{"formula": "the gas-phase dissociative ionization e⁻ + Co(CO)(NO)(N2) → Co(CO)(N2)⁺ + NO + 2 e⁻", "xc": "PBE0-D3(BJ)//ωB97X-D3(BJ)", "remark": "not checked against measurements", "thermochemical threshold Eth(0 K) [eV]": 8.41}
{"formula": "dissociation of an isolated SiH(NH2) molecule into Si(NH2) and H⁻ upon capture of a free electron", "xc": "B2GP-PLYP-D3(BJ)//ωB97X-D3(BJ)", "remark": "not checked against measurements", "thermochemical threshold Eth(0 K) [eV]": 2.60}